First-principles data

When cubic V3Cr (Fm-3m) is calculated with PBEsol (remark: doubtful), the alloy formation energy referenced to the Im-3m phases of vanadium and chromium is -33.98 meV/atom.
When cubic VCr3 (Fm-3m) is calculated with SevenNet-l3i5 (machine-learned potential), the alloy formation energy referenced to the Im-3m phases of vanadium and chromium is -136.5 meV/atom.